Computed values

Task: estimate the DFT-PBEsol result for Ti3MoAl2 [P4/mmm].
Answer: E_f -0.4 eV per atom

Task: estimate the RPA@PBEsol result for Ir2Ni2GeSi [P4mm] (remark: doubtful: it includes the strain energy of another functional's geometry).
Answer: E_f -0.3 eV per atom

Task: estimate the LAK result for CuYS2 [P-4m2].
Answer: E_f -1.5 eV per atom

Task: estimate the RPA@r2SCAN result for RhCoZnAl [F-43m] (remark: doubtful: it includes the strain energy of another functional's geometry).
Answer: E_f -0.5 eV per atom

Q: What does DFT-PBEsol give for PbSn2ZnTe4 [P2/m]?
A: The E_f is -0.2 eV per atom.

Task: estimate the DFT-HSE06 result for La2Cu4P3 [I-4m2].
Answer: E_f -0.8 eV per atom

Task: estimate the PET-OMat-S (machine-learned potential) result for PdAu2Fe4 [Cmmm].
Answer: E_f 0.1 eV per atom

Task: estimate the r2SCAN+rVV10 result for Zr2TiCu3 [P4/mmm].
Answer: E_f -0.1 eV per atom

Q: What does DFT-r2SCAN give for Ta2TiGe3C6 [P3m1]?
A: The E_f is 0.2 eV per atom.

Q: What does DFT-HSE06 give for ZnPbGe4N2 [P-6m2] (remark: doubtful: it includes the strain energy of another functional's geometry)?
A: The E_f is 0.5 eV per atom.

Task: estimate the DFT-r2SCAN result for Ca2Ti2O5 [Pmmm].
Answer: E_f -3.2 eV per atom

Q: What does SevenNet-0 (machine-learned potential) give for BaGeSi [P213]?
A: The E_f is -0.5 eV per atom.

Q: What does PET-MAD-S 1.6 (machine-learned potential) give for Sc2Cu2Al2InSn [Cmmm]?
A: The E_f is -0.3 eV per atom.

Task: estimate the DFT-HSE06 result for InAl2P2Sb [Cm].
Answer: E_f -0.4 eV per atom

Q: What does SevenNet-0 (machine-learned potential) give for RuCo7 [Pmmm]?
A: The E_f is 0.1 eV per atom.

Q: What does OFR2 give for Y3Ni2AuAl3 [P-62m] (remark: doubtful: it includes the strain energy of another functional's geometry)?
A: The E_f is -0.6 eV per atom.